Computed values

PBEsol on r2SCAN geometries gives N on O's site (2.0 Å into the amorphous ZrO2 from the electrode's outer plane; nearest its centre are N at 0.0 Å, Ti at 1.8 Å and Zr at 2.1 Å) in a stack of sandwich of non-crystalline ZrO₂ between TiN(001) slabs (oxygen content raised by 5.2 atoms per nm²) (remark: atoms' shifts narrowly missed their lab check; one small model of the interface) an initial-state N 1s binding-energy shift caused by the defect (one atom 2.9 Å from the defect's centre) of -0.07 eV, an initial-state O 1s binding-energy shift caused by the defect (one atom 3.0 Å from the defect's centre) of -0.04 eV, an initial-state N 1s binding-energy shift caused by the defect (mean over 2 atoms 3.0 Å from the defect's centre) of -0.10 eV, an initial-state O 1s binding-energy shift caused by the defect (one atom 3.1 Å from the defect's centre) of -0.03 eV, an initial-state N 1s binding-energy shift caused by the defect (one atom 3.1 Å from the defect's centre) of -0.13 eV and an initial-state O 1s binding-energy shift caused by the defect (one atom 3.2 Å from the defect's centre) of -0.03 eV.